First-principles data

* LaFe2Ni3 (P6/mmm): r2SCAN Fermi-level density of states 0.42 per eV per atom
* Sc3Hf2Zr (P21/m, monoclinic): r2SCAN Fermi-level density of states 1.34 per eV per atom
* Pd3Au2Ga8 (Cmmm, orthorhombic): r2SCAN Fermi-level density of states 0.29 per eV per atom
* NiCu4Zn (C2/m, monoclinic): r2SCAN Fermi-level density of states 0.38 per eV per atom
* ordered Ta0.5Nb0.5C (R-3m, rhombohedral): r2SCAN Fermi-level density of states 0.33 per eV per atom
* Sr3AuAl3Ge2 (P-62m, hexagonal): r2SCAN Fermi-level density of states 0.17 per eV per atom
* Sr2Zn3Ge (Fmmm, orthorhombic): r2SCAN Fermi-level density of states 0.44 per eV per atom
* Ni12Cu2Si7 (P-6, hexagonal): r2SCAN Fermi-level density of states 0.33 per eV per atom
* Rb2Ni2PuS4 (C2/m): r2SCAN Fermi-level density of states 0.39 per eV per atom
* Zr3NiIr2GaAl2 (Amm2): r2SCAN Fermi-level density of states 0.41 per eV per atom
* SrIr2Zn3 (P6/mmm, hexagonal): r2SCAN Fermi-level density of states 0.41 per eV per atom
* Sc4PS3 (I4/mmm): r2SCAN Fermi-level density of states 0.40 per eV per atom